Simulation summary

We ran HSE06-D3(BJ) on r2SCAN+rVV10 geometries on a single PtSe2 sheet placed on a single polar sheet of CuBiP2Se6 (√3×√3-on-1×1 stacking rotated by 30°, strain put on the polar layer, its polarization switched from pointing away from PtSe2 to pointing toward it) (remark: not checked against measurements; probably too large, from the D3 term) and found that its ΔE/A is -2.05 meV/Å^2.